crystal	symmetry	theory	distance to the next valence band [eV]
In2Te3 (indium sesquitelluride)	Imm2	r2SCAN+rVV10	0.66